Formula  Symmetry  System  Functional  Remark  Result
rhombohedral Sb$_{3}$Se$_{4}$  R$\bar{3}$m  two-dimensional structure, 1 layer  rVV10  -  energy of formation -0.13 eV per atom
2H-BaNiO3  P63/mmc  -  vdW-DF-cx  -  calculated widest gap near the Fermi level 0.974 eV; calculated gap between filled and empty levels 0.974 eV
monoclinic AlGaInP$_{3}$  Cc  neutral P antisite on the Al site, 36-atom cell  TASK  -  calculated widest gap near the Fermi level 1.135 eV; calculated gap between filled and empty levels 0.642 eV
monoclinic Al$_{3}$Pd$_{7}$  C2/m  -  PBEsol  -  density of states within about 0.2 eV of the Fermi level 0.304 states/eV per atom; shear modulus (Hill average) 64.30 GPa; Young's modulus (Hill average) 172.7 GPa; Poisson's ratio (Hill average) 0.343; longitudinal speed of sound in a polycrystal 5.277 km/s; transverse speed of sound in a polycrystal 2.580 km/s
rhombohedral Ir$_{3}$VY$_{2}$  R$\bar{3}$m  neutral Y antisite on the Ir site, 24-atom cell, from the pure elements  r2SCAN+SOC  -  defect formation energy 3.59 eV
V4MnAl  P4/mmm  -  PBEsol  without LO-TO splitting  top optical phonon 347 cm⁻¹
BiSeBr  -  As substituting for Se in a sheet, 1 in 12  HSE06  -  calculated widest gap near the Fermi level 1.371 eV; calculated gap between filled and empty levels 0.738 eV; net spin moment of the cell 1 μB; largest spin moment on one atom 0.274 μB
monoclinic Sn$_{2}$Cd$_{2}$PAs$_{3}$  C2  -  r2SCAN  -  bulk modulus 58 GPa
MgZnO2  Pmma  (100) surface, 14.8 Å film  PBEsol  -  electron affinity 2.85 eV
tetragonal ordered Zr$_{0.25}$Ti$_{0.75}$N  I4/mmm  (100) surface, 6.5 Å film  LDA  -  work function 3.13 eV
sinoite (disilicon dinitride oxide)  -  -  sX-LDA  -  calculated widest gap near the Fermi level 6.025 eV; calculated gap between filled and empty levels 6.025 eV
orthorhombic SnPb$_{2}$S$_{3}$  Immm  (001) surface, 6.2 Å film  LDA  doubtful  work function 4.09 eV
cubic GaPtZrLi  F$\bar{4}$3m  (110) surface, 8.9 Å film  BEEF-vdW  -  work function 3.32 eV
LaAu9Zn3  P-1  neutral Zn vacancy (6-fold site), 26-atom cell, from the pure elements  WC  doubtful: it includes the strain energy of another functional's geometry  defect formation energy 1.40 eV
hexagonal Zn$_{2}$Ta  P6$_{3}$/mmc  -  HSE06  doubtful: the average over energy may be far from the value at the Fermi level itself, and can even change the other way  density of states within about 0.4 eV of the Fermi level 0.401 states/eV per atom
ZrRhCuSi2  I-4m2  neutral Zr-on-Rh antisite, 25-atom cell, from the pure elements  PET-OMat-S (machine-learned potential)  -  defect formation energy 2.11 eV